The (11-20) facet of TiAl4 [R-3m, No. 166] (8.8 Å film) was studied in GGA-PBE, where its mean distance to the closest neighbouring atom equals 2.745 Å, its height difference between the highest and lowest nuclei in the film equals 7.109 Å and its shortest interatomic distance equals 2.726 Å.